Computed values

r²SCAN + T-matrix and Boltzmann transport predicts that H on C's site in 4H-SiC (space group P63mc) (4H polytype, quasi-cubic (k) C site, charge +1, H relaxed off the site, no free-carrier scattering, 1e20 defects/cm³) (remark: this method missed its lab check on dopants that give free carriers; the defect's scattering is probably a little low) has an average phonon-defect scattering rate at 2 THz due to force-constant changes only of 7.4 ns⁻¹, an average phonon-defect scattering rate at 3 THz due to force-constant changes only of 260 ns⁻¹, an average phonon-defect scattering rate at 4 THz due to force-constant changes only of 150 ns⁻¹, an average phonon-defect scattering rate at 6 THz due to force-constant changes only of 210 ns⁻¹, an average phonon-defect scattering rate at 8 THz due to force-constant changes only of 160 ns⁻¹ and an average phonon-defect scattering rate at 12 THz due to force-constant changes only of 110 ns⁻¹.